DFT results

When Mg3Al2N4 in P-3m1 is calculated with HSE06 hybrid DFT, the volume is 11.0 Å³/atom.

When CaMg2H6 in P-31m, #162 is calculated with HSE06 hybrid DFT, the volume is 11.9 Å³/atom.

We ran r2SCAN meta-GGA on Pb2TiO4 in P42/mbc and found that its volume is 16.2 Å³/atom.

When Ca4In2N in I4_1/amd, #141 is calculated with DFT (PBEsol), the volume is 24.1 Å³/atom.

We ran r2SCAN meta-GGA on In6MoO12 in R-3 and found that its volume is 12.3 Å³/atom.

We ran r2SCAN meta-GGA on KZnCrO4F in P-1, #2 and found that its volume is 13.3 Å³/atom.

We ran r2SCAN meta-GGA on Ti2Nb2In in R-3m and found that its volume is 18.3 Å³/atom.

When ScIn3S6 in P-31c, #163 is calculated with r2SCAN meta-GGA, the volume is 32.3 Å³/atom.